Compound, Space group, Theory, Result
NaCoF6, R-3m, r2SCAN+U shifted to the HSE06 gap, refractive index perpendicular to the c axis at 589 nm 2.07; refractive index n_c at 589 nm 2.12
2H-tungsten(IV) telluride, -, r2SCAN shifted to the HSE06 gap+SOC, refractive index perpendicular to the c axis at 589 nm 4.44; refractive index n_c at 589 nm 3.80
Rb3InSb2, Ibam, r2SCAN+rVV10 shifted to the HSE06 gap, refractive index at 589 nm for light polarized along a 3.13; refractive index for 589 nm light polarised parallel to the b-axis 2.86; refractive index n_c at 589 nm 3.31
C11H11Br2N2Sb, P21/m, r2SCAN+rVV10 shifted to the HSE06 gap, refractive index at 589 nm at 47° to the c axis 1.70; index of refraction at 589 nm along a principal axis tilted 40° from a 2.07; refractive index for 589 nm light polarised parallel to the b-axis 2.29
C10H16BrN3, Cc, r2SCAN+rVV10 shifted to the HSE06 gap, index of refraction at 589 nm along a principal axis tilted 30° from a 1.66; refractive index for 589 nm light polarised parallel to the b-axis 1.67; refractive index at 589 nm at 49° to the c axis 1.80
RbK2HgF6, P21/c, r2SCAN shifted to the HSE06 gap, refractive index for 589 nm light polarised parallel to the b-axis 1.58; index of refraction at 589 nm along a principal axis tilted 53° from a 1.62; refractive index at 589 nm at 20° to the c axis 1.70
RaGa2GeS6, P1, r2SCAN shifted to the HSE06 gap, real part of the refractive index at 589 nm with the electric field 30° off the b axis 2.38; index of refraction at 589 nm along a principal axis tilted 33° from a 2.38; index of refraction at 589 nm along a principal axis tilted 57° from a 2.43
Ca3TeSe2, Immm, r2SCAN+rVV10 shifted to the HSE06 gap, refractive index at 589 nm for light polarized along a 2.46; refractive index for 589 nm light polarised parallel to the b-axis 2.45; refractive index n_c at 589 nm 2.45
C18H32MnN2O8P2, P-1, r2SCAN+rVV10 shifted to the HSE06 gap, real part of the refractive index at 589 nm with the electric field 27° off the b axis 1.55; index of refraction at 589 nm along a principal axis tilted 32° from a 1.69; refractive index at 589 nm at 35° to the c axis 1.79
Ba2SiS4 (barium orthothiosilicate), P21/c, r2SCAN+rVV10 shifted to the HSE06 gap, refractive index for 589 nm light polarised parallel to the b-axis 2.24; refractive index at 589 nm for light polarized along a 2.24; index of refraction at 589 nm for light polarized perpendicular to the ab-plane 2.26
VB2O4, C2/c, r2SCAN+U shifted to the HSE06 gap, refractive index n at 589 nm for polarisation normal to (100) 1.81; refractive index for 589 nm light polarised parallel to the b-axis 1.86; refractive index n_c at 589 nm 1.91
Cr2F5, C2/c, r2SCAN+U shifted to the HSE06 gap, index of refraction at 589 nm along a principal axis tilted 46° from a 1.60; refractive index for 589 nm light polarised parallel to the b-axis 1.61; refractive index at 589 nm at 15° to the c axis 1.66
SrInPuO6, P-31c, r2SCAN shifted to the HSE06 gap, refractive index perpendicular to the c axis at 589 nm 2.26; refractive index n_c at 589 nm 2.11
FrK2Ag3Bi2, R-3m, r2SCAN shifted to the HSE06 gap+SOC, refractive index perpendicular to the c axis at 589 nm 4.05; refractive index n_c at 589 nm 4.42
AgCu2PSe4, I-42m, r2SCAN shifted to the HSE06 gap, refractive index perpendicular to the c axis at 589 nm 4.08; refractive index n_c at 589 nm 4.20
Na4Sn3F10, C2/c, r2SCAN shifted to the HSE06 gap, refractive index for 589 nm light polarised parallel to the b-axis 1.61; refractive index n at 589 nm for polarisation normal to (100) 1.61; refractive index n_c at 589 nm 1.67
FrY2F7, Cmmm, r2SCAN shifted to the HSE06 gap, refractive index at 589 nm for light polarized along a 1.51; refractive index for 589 nm light polarised parallel to the b-axis 1.51; refractive index n_c at 589 nm 1.50
K2TiOS2, C2/c, r2SCAN shifted to the HSE06 gap, refractive index for 589 nm light polarised parallel to the b-axis 2.01; refractive index nearly perpendicular to (100) at a wavelength of 589 nm 2.18; refractive index at 589 nm at 6° to the c axis 2.58
β-LVOP, -, r2SCAN+U shifted to the HSE06 gap, refractive index at 589 nm for light polarized along a 2.03; refractive index for 589 nm light polarised parallel to the b-axis 1.83; refractive index n_c at 589 nm 1.80
BaNiUS4, P-1, r2SCAN shifted to the HSE06 gap, index of refraction at 589 nm along a principal axis tilted 17° from a 2.96; real part of the refractive index at 589 nm with the electric field 43° off the b axis 3.19; refractive index at 589 nm at 41° to the c axis 3.05
K2PbCl8, C2/m, r2SCAN+rVV10 shifted to the HSE06 gap, refractive index for 589 nm light polarised parallel to the b-axis 1.73; refractive index at 589 nm at 32° to the c axis 1.74; index of refraction at 589 nm along a principal axis tilted 58° from a 2.05
Ca2AlO3Cl, P4/nmm, r2SCAN+rVV10 shifted to the HSE06 gap, refractive index perpendicular to the c axis at 589 nm 1.80; refractive index n_c at 589 nm 1.83
CsBi(SO4)2, R-3, r2SCAN shifted to the HSE06 gap, refractive index perpendicular to the c axis at 589 nm 1.72; refractive index n_c at 589 nm 1.73
CsI4, P21/c, r2SCAN+rVV10 shifted to the HSE06 gap, refractive index at 589 nm at 43° to the c axis 1.86; index of refraction at 589 nm along a principal axis tilted 18° from a 3.25; refractive index for 589 nm light polarised parallel to the b-axis 3.36
C14H12CdN4O5S2, C2/c, r2SCAN+rVV10 shifted to the HSE06 gap, refractive index at 589 nm at 32° to the c axis 1.58; index of refraction at 589 nm along a principal axis tilted 31° from a 1.94; refractive index for 589 nm light polarised parallel to the b-axis 1.99
C18H10FeN6Ni, Pnnm, r2SCAN+rVV10 shifted to the HSE06 gap, refractive index at 589 nm for light polarized along a 2.12; refractive index for 589 nm light polarised parallel to the b-axis 2.02; refractive index n_c at 589 nm 1.81
Rb2AmO4, I4/mmm, r2SCAN shifted to the HSE06 gap, refractive index perpendicular to the c axis at 589 nm 2.66; refractive index n_c at 589 nm 2.21
NaLi2PdF8, P2/m, r2SCAN shifted to the HSE06 gap, refractive index at 589 nm at 35° to the c axis 1.57; refractive index for 589 nm light polarised parallel to the b-axis 1.62; index of refraction at 589 nm along a principal axis tilted 36° from a 1.74
Na2AgBi, Cmcm, r2SCAN shifted to the HSE06 gap+SOC, refractive index at 589 nm for light polarized along a 3.31; refractive index for 589 nm light polarised parallel to the b-axis 4.37; refractive index n_c at 589 nm 3.36
RaMn2O(PO4)2, C2, r2SCAN+U shifted to the HSE06 gap, refractive index for 589 nm light polarised parallel to the b-axis 1.79; refractive index at 589 nm at 40° to the c axis 1.85; index of refraction at 589 nm along a principal axis tilted 47° from a 1.89
VNCl4, P-1, r2SCAN+U+rVV10 shifted to the HSE06 gap, index of refraction at 589 nm along a principal axis tilted 33° from a 2.07; refractive index at 589 nm at 47° to the c axis 2.17; refractive index at 589 nm at 52° to the c axis 2.63
Rb4YPu3O12, I4/mmm, r2SCAN shifted to the HSE06 gap, refractive index perpendicular to the c axis at 589 nm 2.34; refractive index n_c at 589 nm 2.39